First-principles data

Nb2Co3Ag in R-3m by DFT (PBE) => length of lattice vector a 4.855 Å, cell parameter along the c axis 12.59 Å, density 9.119 g/cc, average nearest-neighbour interatomic distance 2.577 Å
Ga4B2N3P3 in P3m1, at 1.5 GPa by rev-vdW-DF2 => volumetric strain -1.840 %
CaSrSn2O6 in P4/mmm, at 4 GPa by PET-OMAD-S (machine-learned potential) (remark: without LO-TO splitting) => highest-frequency Γ mode without LO–TO splitting 836 cm-1
Ba3ZrTi2Se9 in P4mm by DFT (PBE) => N(E) within ~0.4 eV of EF 0.253 states/eV per atom
SnSiO4 in C2, (100)-plane biaxial strain: -3% by DFT (PBE) => energy relative to the unstrained structure 6.177 meV per atom, half-trace of the in-plane stress tensor (compression negative) -1.488 GPa
BeNi in Pm-3m by RPBE => N(E) within ~0.2 eV of EF 0.504 states/eV per atom, average Fermi velocity 4.409 10⁵ m/s
Mg4Se3Te in P3m1 by DFT (PBEsol) => lowest ω_opt(Γ) (< 0 if imaginary) 32.72 cm-1
RuIrNiSi6 in I4mm by DFT (PBEsol) => N(E) within ~0.2 eV of EF 0.412 states/eV per atom